Crystal & Space group & Functional & Result \\
\hline
K2CdZn2Te4 & C2/m & r2SCAN+rVV10 & V$_{zz}$ at the Zn nucleus -2.58 ×10²¹ V/m²; Zn quadrupolar asymmetry parameter η$_{Q}$ 0.40; modulus of the zinc nuclear quadrupole coupling e²Qq/h 7.62 MHz; highest zero-field quadrupole resonance frequency of the Zn nuclei 2.22 MHz \\
C17H17NO5 & P-1 & r2SCAN+rVV10 & atomic volume 9.1 Å³/atom \\
Sc2PtAl & P4/mmm & r2SCAN & Sc 3d electron count per atom (filled states) 1.9; occupied Sc 3d band center relative to the Fermi level -2.50 eV; Pt 5d electron count per atom (filled states) 9.0; occupied Pt 5d band center relative to the Fermi level -3.91 eV; Al 3p electron count per atom (filled states) 2.5; occupied Al 3p band center relative to the Fermi level -2.75 eV \\
Hf$_{3}$CoAl$_{3}$Ge$_{2}$ & P$\bar{6}$2m & r2SCAN & interband ε$_{2}$ averaged over 800–2500 nm 25 \\
Sc3AgAu2 & P4/mmm & r2SCAN & V$_{zz}$ at the Ag nucleus 2.31 ×10²¹ V/m²; Ag quadrupolar asymmetry parameter η$_{Q}$ 0.00 \\
PdTeO$_{4}$ & C2/c & HSE06 & calculated bandgap energy 2.42 eV \\
Cs$_{2}$RbSeF & P4/mmm & r2SCAN & r2SCAN band gap before spin-orbit correction 2.41 eV \\
BaAu$_{4}$In$_{2}$Ga & R$\bar{3}$m & r2SCAN & bulk modulus K 61 GPa \\